VIrO4 (Cmmm) by r2SCAN meta-GGA -> cell length a 6.350 Å, unit-cell parameter b 6.351 Å, lattice parameter c 3.047 Å, density ρ 8.300 g cm⁻³, average nearest-neighbor distance 1.931 Å, average bond length from V to its 6 closest atoms 1.934 Å